compound & space group & experiment & theory & result \\
\hline
monoclinic Ba3Ga2Sn4 intermetallic & C2/m, monoclinic & - & DFT-r2SCAN & Re εr at 633 nm wavelength 11; optical dielectric constant (imaginary part, 633 nm) 21 \\
orthorhombic SrAu3 intermetallic & Pmmm, orthorhombic & - & DFT-r2SCAN & imaginary part of the interband dielectric function at 3 eV 5.3; imaginary part of the interband dielectric function at 5 eV 4.2 \\
hexagonal Ti4GeAsN2 & P-6m2, hexagonal & - & DFT-r2SCAN & ⟨q_Bader⟩(Ti) 1.53 e; ⟨q_Bader⟩(Ge) -1.10 e; ⟨q_Bader⟩(As) -1.22 e; ⟨q_Bader⟩(N) -1.91 e \\
tetragonal mercury cadmium sulfide HgCdS2 & P-4m2, tetragonal & - & r2SCAN+rVV10 & average volume of mercury atoms by Bader partitioning 25.2 Å3; average volume of cadmium atoms by Bader partitioning 20.5 Å3; average volume of sulfur atoms by Bader partitioning 27.8 Å3 \\
tetragonal Nb2CoRh intermetallic & P4/mmm, tetragonal & - & DFT-r2SCAN & stiffness matrix element C11 274 GPa; stiffness matrix element C12 129 GPa; stiffness matrix element C13 190 GPa; stiffness matrix element C33 304 GPa; stiffness matrix element C44 96.5 GPa; stiffness matrix element C66 34.2 GPa \\
wurtzite ZnS & P6_3mc, hexagonal & band gap 3.91 eV (2H, 2 K, gap at Gamma), band gap 3.89 eV (2H) & DFT-HSE06 & computed Eg^dir 3.44 eV; computed band gap in the presence of spin-orbit coupling 3.42 eV \\
Sc5PdCu4 & P4/mmm & - & DFT-r2SCAN & bulk elastic modulus 101 GPa \\
orthorhombic rubidium lutetium manganese selenide RbLuMnSe3 & Cmcm, orthorhombic & - & r2SCAN+rVV10 & net spin moment 0.00 μ_B/atom \\